First-principles data

With hybrid DFT (HSE06), we obtain for Si2CGe in #31 (uniaxial strain ε = -1.2% along [010]) an average DOS within approximately ±0.2 eV of the Fermi level of 0.126 states/eV per atom. With PET-OMAD-S+D3(BJ) (machine-learned potential), we obtain for As4Se3Te3 in #8 ((100) biaxial strain, ε = -1%) an energy difference ΔE with respect to the unstrained lattice of 1.255 meV/atom and an average in-plane stress (tensile positive) of -0.823 GPa.